[PBEsol] MnCuGa [P63/mmc]: electronic DOS in a window of about ±0.2 eV centered on the Fermi energy = 0.577 states/eV per atom, electron spin polarization in an energy window around EF = -32.93 %, G_VRH = 71.28 GPa, Hill Young's modulus EH = 181.4 GPa, c11 = 245.6 GPa, c12 = 99.45 GPa
[PBEsol] Ru2CoAl3(1 0 0) slab [P4/nmm, tetragonal], 4.1 Å thick film: electronic DOS in a window of about ±0.2 eV centered on the Fermi energy = 1.331 states/eV per atom, electron spin polarization in an energy window around EF = -38.17 %, maximum local spin moment = 1.159 μB